Simulation summary

compound & symmetry & functional & electronic permittivity by r2SCAN & lab value \\
\hline
ferroelectric LiNbO3 & R3c & r2SCAN & 4.89 & electronic permittivity 4.5 (single crystal, at 1060 nm, square of refractive index at 1.06 um) \\
Ca3Ti2O7 & Pbcn & r2SCAN & 4.79 & - \\
Li$_4$ZnAlAs$_3$ & Cm & r2SCAN & 8.16 & - \\
RhSiSe & P2$_1$/c & r2SCAN & 17.55 & - \\
PbNb$_2$O$_6$ & P$\bar{3}$ & r2SCAN & 4.94 & - \\
Cs$_5$SnP$_3$ & C2/m & r2SCAN & 6.02 & - \\
Rb$_2$TlP$_7$ & P1 & r2SCAN & 5.73 & - \\
orthorhombic Li2RbI2Br & Pnma, orthorhombic & r2SCAN & 2.90 & - \\
GeS$_2$ & P4$_2$/nmc & r2SCAN & 5.88 & - \\
Ti$_3$SnO$_8$ & Immm & r2SCAN & 6.09 & - \\
Rb$_2$AgI & P4/mmm & r2SCAN & 3.75 & - \\
ordered In$_{0.25}$Ga$_{0.75}$Se & P6$_3$mc & r2SCAN & 6.97 & - \\
Ca$_2$LuO$_2$N & I4/mmm & r2SCAN & 5.23 & - \\
MgIn$_3$SnP$_5$ & P1 & r2SCAN & 9.03 & - \\
BiAsO$_3$ & P2$_1$/c & r2SCAN & 5.02 & - \\
LiBi2VO6 & R3 & r2SCAN & 6.39 & - \\